Simulation summary

GGA-PBEsol predicts that randomly distributed substitutional Pd on Si sites in Pd2Si (P-62m) (3.2 defects per 100 lattice sites, i.e. 10% of the Si sublattice) (remark: part may come from the host's own distortion; many defects may have changed form on relaxing) has a root-mean-square displacement of the atoms from their lattice sites of 0.28 Å and a largest principal strain against the perfect crystal at equal volume (in any cell, uncertain by up to 2 points) of 1.3 %.